{"formula": "GdPtHgMg", "sg": "F-43m, No. 216", "case": "at 1.5 GPa", "xc": "PBEsol+U", "electronic DOS in a window of about ±0.2 eV centered on the Fermi energy [states/eV per atom]": 0.573, "spin polarization near EF [%]": 0.32, "max. atomic spin moment ms [μ_B]": 6.927}
{"formula": "Ga6P4SbAs", "sg": "Cm", "xc": "rVV10", "remark": "doubtful: it includes the strain energy of another functional's geometry", "ΔHf [eV atom⁻¹]": -0.30}